r²SCAN run on Sn5Ge3Si4 (P3m1), neutral Ge-on-Si antisite (site 1 of 4), 36-atom cell finished: mean outward relaxation of the nearest neighbours around the defect = 0.036 Å, greatest distance moved by any host atom = 0.038 Å
GGA-PBEsol run on DyTl (Pm-3m), neutral vacancy on the Tl sublattice (V_{Tl}), 32-atom supercell finished: mean outward relaxation of the nearest neighbours around the defect = -0.041 Å, greatest distance moved by any host atom = 0.058 Å
r²SCAN run on IrCoGa2 (Fm-3m), neutral antisite Ir on the Co sublattice (Ir_{Co}), 32-atom supercell finished: mean outward relaxation of the nearest neighbours around the defect = 0.044 Å, greatest distance moved by any host atom = 0.044 Å
r²SCAN run on CaCu6Sb4 (P3), neutral vacancy on the Sb sublattice (V_{Sb}) (7-fold site), 33-atom supercell finished: mean outward relaxation of the nearest neighbours around the defect = 0.060 Å, greatest distance moved by any host atom = 0.340 Å